DFT results

formula; space group; case; functional; remark; result; experiment
NbMoS2Se2; Imm2; neutral selenium vacancy defect (next to 3 Mo), periodic cell with 24 atoms; r2SCAN+rVV10; -; D(E) averaged from about 0.4 eV below to about 0.4 eV above E_F 0.450 states/eV per atom; -
CaCu3Ir4O12; Im-3; silver on the copper site, 1 out of 6; HSE06; -; substitutional energy 1.62 eV; -
Pt; -; (001) surface, 9.8 Å thin film; r²SCAN; -; "average nearest-neighbor distance ⟨d_NN⟩ 2.755 Å; film thickness (nucleus to nucleus) 7.742 Å; shortest nearest-neighbor distance 2.750 Å"; -
Ti3Mo3Ge2Si; P-62m; (10-10) surface, 12.0 Å thin film; LDA; doubtful: it includes the strain energy of another functional's geometry; specific surface energy 2.38 J m-2; -
RuRhAl12; Amm2; -; PBEsol; -; D(E) averaged from about 0.4 eV below to about 0.4 eV above E_F 0.325 states/eV per atom; -
Au3InAl; P21/m; (100) surface, 10.8 Å film; r²SCAN; doubtful: the cells may differ in a second way, such as a distortion that only some of them made, so their differences needn't come from the stated change; specific surface energy 0.63 J m-2; -
Nb4CoIr3; Pm; -; MACE-MPA-0 (machine-learned potential); -; Debye temperature Θ_D from the average sound velocity 296.0 K; -
Tl4CdHgSi2Te8; P-42m; -; ωB97X; doubtful: it includes the strain energy of another functional's geometry; mixing energy relative to Tl2HgSiTe4 and Tl2CdSiTe4 in the I-42m structure 0.024 meV atom⁻¹; -
Fe4Pd3Ni; C2/m; -; r²SCAN; -; shortest nearest-neighbor distance 2.513 Å; -
15R-SiC; R3m; Li substituting for Si (site 3 of 5), 1 in 35; HSE06; -; "calculated width of the largest electronic gap close to E_F 1.304 eV; calculated energy gap between occupied and unoccupied states 1.010 eV; net spin magnetic moment per cell 3 Bohr magnetons; max. atomic spin moment m_s 0.381 Bohr magnetons"; undoped SiC (15R, R3m): band gap = 3.0 eV (indirect)
Pb2GeBr6; P-31m; -; HSE06; -; "calculated smallest direct gap 2.964 eV; hole eff. mass (directional harmonic avg.) 0.943 mₑ"; -
W2Mo5C7; P-6m2; silicon on the carbon site (site 2 of 4), 4.76% Si-doped; HSE06; -; D(E) averaged from about 0.4 eV below to about 0.4 eV above E_F 0.160 states/eV per atom; -
Mn2Co3Al; Cmmm; (010) surface, 11.9 Å thin film; LDA; -; work function φ 4.92 eV; -
Mg4Pt2PdAu; R-3m; neutral magnesium vacancy defect (14-fold site), 32-atom cell, chemical potentials of the pure elements; SevenNet-0 (machine-learned potential); -; formation energy 2.19 eV; -
ZrTiSn; P-62m; (10-10) surface, 19.3 Å film; HSE06; -; work function φ 3.74 eV; -
V5Cu; P2/m; -; PBEsol; doubtful: it relaxed to a cell whose proportions differ from the given one's by over 8%; atomic volume 12.7 Å^3/atom; -
TaCo8; I4/mmm; neutral cobalt vacancy defect (next to 10 Co and 2 Ta), periodic cell with 27 atoms; r²SCAN; -; "D(E) averaged from about 0.4 eV below to about 0.4 eV above E_F 0.816 states/eV per atom; spin polarization near E_F -57.65 %; net spin magnetic moment per cell 34.27 Bohr magnetons; max. atomic spin moment m_s 1.761 Bohr magnetons"; -
HgZn5Te6; R3; -; LMBJ; -; "calculated width of the largest electronic gap close to E_F 1.787 eV; calculated energy gap between occupied and unoccupied states 1.787 eV"; -
PtPd3; I4/mmm; neutral Pd vacancy (site 1 of 2), 32-atom cell, Pd-rich; r²SCAN; -; formation energy 1.26 eV; -
Rh7Pt; Fm-3m; copper on the platinum site, 1 out of 4; HSE06; -; D(E) averaged from about 0.4 eV below to about 0.4 eV above E_F 0.919 states/eV per atom; -
K2SnTeO6; R3; -; DSH; -; "calculated width of the largest electronic gap close to E_F 6.428 eV; calculated energy gap between occupied and unoccupied states 6.428 eV"; -
LiSc2NbN4; Fmm2; neutral Li vacancy, 32-atom cell; HSE06; -; "calculated width of the largest electronic gap close to E_F 0.947 eV; calculated energy gap between occupied and unoccupied states 0.000 eV"; -
CrNi8; I4/mmm; -; BEEF-vdW; -; "D(E) averaged from about 0.4 eV below to about 0.4 eV above E_F 1.539 states/eV per atom; spin polarization near E_F -20.12 %; max. atomic spin moment m_s 0.398 Bohr magnetons"; -
LaFe2Si; -; (11-20) film, about 8 Å thick (on the ordered crystal's own axes), with Ni for the outermost Fe; HSE06; -; magnetic moment per atom 0.72 μB per atom; -